Simulation summary

LDA gives the point defect Mg_Sb in paraelectric SbSI [No. 62] (1-in-8 replacement) a theoretical largest gap near EF of 1.472 eV and a theoretical energy of the lowest unoccupied state relative to the highest occupied state of 0.000 eV. Experimentally, undoped SbSI (paraelectric, Pnma) has an optical gap of 1.95 eV (300 K, optical absorption edge).

SevenNet-l3i5 (machine-learned potential) gives Mg2HfSiAs4 [No. 82] an atomic volume of 26 A^3/atom.